r²SCAN+rVV10 run on RbPbTmCl6 [P312] finished: ΔE(VB1–VB2) = 0.66 eV
r2SCAN run on La4Ir3 [R-3m] finished: N(E_F) = 0.40 per eV per atom
r2SCAN run on La2MgIr2 [Immm] finished: average QTAIM atomic volume of La = 22.4 Å^3, average QTAIM atomic volume of Mg = 7.6 Å^3, average QTAIM atomic volume of Ir = 31.4 Å^3
HSE06 run on hexagonal LaF3 [P63cm, No. 185] finished: calculated minimum direct band gap = 9.78 eV, calculated fundamental gap including spin–orbit effects = 9.69 eV, calculated direct band gap with SOC = 9.69 eV [experiment: LaF3 (P-3c1): band gap 9.7 eV]
r2SCAN run on orthorhombic TmAl [Pbcm, No. 57] (remark: 4f levels left out) finished: calculated band gap = 0.00 eV
r2SCAN run on hexagonal Cu6InGe [P-6m2, No. 187] finished: ratio of absorption cross-section to particle volume for a small sphere suspended in water at wavelengths of 400 to 700 nm = 23 μm²/μm³, ratio of absorption cross-section to particle volume for a small sphere suspended in water at wavelengths of 700 to 1350 nm = 3.7 μm²/μm³
r2SCAN run on Y2Pt3AuSi4 [P-4m2] finished: ρ × λ (worst axis) = 21.4 ×10⁻¹⁶ Ω m²
r2SCAN run on tetragonal MgBeS2 [I-42d, No. 122] finished: average QTAIM charge of Mg = 1.67 e, average QTAIM charge of Be = 1.68 e, average QTAIM charge of S = -1.68 e
r²SCAN+rVV10 run on monoclinic KGeICl2 [P21/m, No. 11] finished: effective electron mass in the a direction = 0.12 mₑ, electron effective mass along the b axis = 1.8 mₑ, m_e* (⊥ ab) = 22 mₑ
r2SCAN run on hexagonal Hf6MnAs2 [P-62m, No. 189] finished: bulk modulus = 131 GPa
r²SCAN+rVV10 run on orthorhombic CaLa2Se3 [Immm, No. 71] finished: magnitude of the La quadrupole coupling constant = 5.81 MHz, highest La NQR frequency = 1.20 MHz
r2SCAN run on orthorhombic AgHfF5 [Immm, No. 71] finished: NN Hf–F separation = 1.97 Å, NN Ag–F separation = 2.33 Å